r2SCAN+U gives UV3O10 (P-1) a mean atoms-in-molecules (AIM) charge on U of 3.07 e, a mean atoms-in-molecules (AIM) charge on V of 2.35 e and a mean atoms-in-molecules (AIM) charge on O of -1.01 e.

r²SCAN gives La5NiGe3 (P63/mcm) a mean atoms-in-molecules (AIM) charge on La of 1.33 e, a mean atoms-in-molecules (AIM) charge on Ni of -1.19 e and a mean atoms-in-molecules (AIM) charge on Ge of -1.82 e.

r2SCAN+U gives Sr2NiPoO6 (C2/m) a mean atoms-in-molecules (AIM) charge on Sr of 1.64 e, a mean atoms-in-molecules (AIM) charge on Ni of 1.40 e, a mean atoms-in-molecules (AIM) charge on Po of 2.94 e and a mean atoms-in-molecules (AIM) charge on O of -1.27 e.

r2SCAN+U gives KV4(P4O13)(PO4)(P2O7) (P-1) a mean atoms-in-molecules (AIM) charge on K of 0.91 e, a mean atoms-in-molecules (AIM) charge on V of 2.08 e, a mean atoms-in-molecules (AIM) charge on P of 3.90 e and a mean atoms-in-molecules (AIM) charge on O of -1.52 e.